DFT results

According to DD-PBE0, an O vacancy in amorphous InGaZnO4 of low density (4.75 g/cm³) (Fermi level at the conduction band minimum, against ½O2) (remark: a learned potential made the glass; not checked against measurements) has a standard deviation over samples of the lowest formation energy plus long-range migration barrier, charge +2 of 0.20 eV. At the r2SCAN level, oxygen vacancy in amorphous indium–gallium–zinc oxide (In:Ga:Zn atomic ratio 2:1:2) (EF at the CBM, referenced to ½O2) (remark: a learned potential made the glass; not checked against measurements) shows a standard deviation over samples of the lowest formation energy plus long-range migration barrier, charge +2 of 0.12 eV. At the HSE06 (relaxed in HSE06) level, interstitial H in amorphous In-Ga-Zn oxide (In:Ga:Zn = 3:1:2) (Fermi level at the conduction band minimum, against ½H2) (remark: a learned potential made the glass; the activation energy is too high, to judge by measurements) shows a standard deviation over samples of the lowest formation energy plus long-range migration barrier, charge +1 of 0.16 eV. According to HSE06, interstitial H in amorphous In-Ga-Zn oxide (In:Ga:Zn = 4:1:1) (Fermi level at the conduction band minimum, against ½H2) (remark: a learned potential made the glass; the activation energy is too high, to judge by measurements) has a standard deviation over samples of the lowest formation energy plus long-range migration barrier, charge +1 of 0.07 eV. According to r2SCAN, oxygen vacancy in amorphous indium–gallium–zinc oxide (In:Ga:Zn atomic ratio 10:1:1) (EF at the CBM, referenced to ½O2) (remark: a learned potential made the glass; not checked against measurements) has a standard deviation over samples of the lowest formation energy plus long-range migration barrier, charge +2 of 0.21 eV.